First-principles data

BaAuO<sub>2</sub> in P6<sub>3</sub>/mmc was studied in r2SCAN meta-GGA, where its Au quadrupolar coupling magnitude equals 728 MHz and its highest Au NQR frequency equals 364 MHz.